Computed values

According to r²SCAN+U, Gd3CuO6 (No. 2) (temperature: 300) has a four-phonon contribution to the total scattering rate of heat-carrying phonons at room temperature (BTE, r2SCAN+U) of 14.4 % and a r2SCAN+U BTE phonon MFP at 50% thermal conductivity accumulation at room temperature of 22.2 nm.